First-principles data

* phosphorus pentafluoride (P63/mmc, no. 194), sheared by +2.25% between the [1-100] and [0001] axes: HSE06@PBE computed E_gap 10.1 eV
* Hf8 O13 (R-3, no. 148): DFT-PBE density ρ 9.144 g cm⁻³, mean NN distance 2.084 angstrom, a-axis length 8.300 angstrom, cell length c 14.94 angstrom, average first-shell bond length around the Hf site 2.148 angstrom
* ordered Ti0.5Zr0.5O2 (P21, no. 4): DFT-PBE density ρ 5.126 g cm⁻³, mean NN distance 1.989 angstrom, a-axis length 5.028 angstrom, lattice parameter b 5.087 angstrom, cell length c 5.215 angstrom, lattice parameter β (conventional cell) 99.41 degrees; vs expt.: Ti0.5Zr0.5O2 (orthorhombic, Pbcn): density 5.15 g/cm³ (theoretical density from unit cell)
* Mo1 Nb1 Si6 V1 (P2, no. 3): PET-MAD-S 1.6 (machine-learned potential) K0 177 GPa
* L12 Pd3Sn (Pm-3m), +1% uniaxial strain along [111]: DFT-PBE total energy per atom referenced to zero strain 0.896 meV per atom, σ (uniaxial, tension positive) 1.732 GPa
* 4H-GeC (P63mc): PBE0@PBE computed lowest direct bandgap 4.885 eV
* WTi3C4 (R-3m), +2% biaxial strain in the (0001) plane: PET-OMat-S (machine-learned potential) average volume per atom 11 Å³ per atom
* KLiNb2O6 (R3m), -0.8% biaxial strain in the (0001) plane: HSE06@PBE computed E_gap 3.9 eV